When Co12Ag3Pd (space group P-6m2) (on the lattice of Co12Cu3Pd) is calculated with r2SCAN meta-GGA, the magnetic moment per atom is 1.32 μ_B/atom.

Experimentally, unstrained Mn3Ge (D0_22, I4/mmm) has a saturation moment per atom of 0.23 μB (298 K, composition Mn3.4Ge). We ran GGA-PBEsol on hexagonal Mn$_3$Ge (-0.75% axial strain in the [0001] direction) and found that its magnetic moment per atom is 1.09 μ_B/atom.